Within PBE, hexagonal LiMnBO3 is found to have a crystal density of 3.26 g/cm3, an energy above the lowest-energy combination of other phases of 29 meV per atom and a cohesive energy of the solid of 5.55 eV per atom. Within r2SCAN+D4, LiOH·3H2O in P1 is found to have a crystal density of 1.60 g/cm3. CuTiBr4 in P2_1 was studied in r2SCAN+U+rVV10, where its crystal density equals 4.70 g/cm3 and its energy above the lowest-energy combination of other phases equals 53 meV per atom. Within r2SCAN+U, Ag2CrReO6 in R-3 is found to have a crystal density of 8.21 g/cm3 and an energy above the lowest-energy combination of other phases of 155 meV per atom. Within r2SCAN, Fe2H in P-4m2 is found to have a crystal density of 7.14 g/cm3, an energy above the lowest-energy combination of other phases of 62 meV per atom, a cohesive energy of the solid of 3.83 eV per atom and a DOS at EF of 0.26 per eV per atom. TlCdBr3 in Pnma was studied in r2SCAN, where its crystal density equals 6.04 g/cm3, its energy above the lowest-energy combination of other phases equals -12 meV per atom and its cohesive energy of the solid equals 2.48 eV per atom. Within r2SCAN+rVV10, Mg3TeO6 in R3 is found to have a crystal density of 4.69 g/cm3, an energy above the lowest-energy combination of other phases of 6 meV per atom and a cohesive energy of the solid of 4.89 eV per atom. In experiments on Mg3TeO6 (rhombohedral Mg3TeO6 type, R-3), the density is 4.47 g/cm³ (X-ray density). Within r2SCAN+U, Li4Fe2Zr2O9 in Cmmm is found to have a crystal density of 4.15 g/cm3 and an energy above the lowest-energy combination of other phases of 28 meV per atom. Within PBE, CeMgAg2 in Fm-3m is found to have a crystal density of 6.87 g/cm3, an energy above the lowest-energy combination of other phases of 12 meV per atom, a cohesive energy of the solid of 2.92 eV per atom and a DOS at EF of 2.22 per eV per atom. Within r2SCAN+U, BaMn3O4 in Ama2 is found to have a crystal density of 4.92 g/cm3 and an energy above the lowest-energy combination of other phases of 97 meV per atom. Within r2SCAN+U, Cr3F7 in C2/m is found to have a crystal density of 3.67 g/cm3. HoBiSe in P4/nmm was studied in r2SCAN, where its crystal density equals 9.39 g/cm3, its energy above the lowest-energy combination of other phases equals 106 meV per atom and its DOS at EF equals 0.07 per eV per atom.